According to LDA, SnPtS₃Se (space group Cm, monoclinic) has a calculated Eg of 1.00 eV.
According to r2SCAN+rVV10, Ta3Ru4Al (space group R-3m) has a DOS near EF (about ±0.2 eV) of 0.756 states/eV per atom.
According to r²SCAN, a (010)-oriented surface of Au-Zn-Al compound Au₂ZnAl₂ (space group Pmmn, orthorhombic) (8.7 Å thick) has a work function Φ of 4.50 eV.
At the revTPSS level, a (110)-oriented surface of sodium aluminum selenide (NaAlSe₂) (space group I4̄2d, tetragonal) (9.4 Å thick) shows a calculated Eg of 2.98 eV.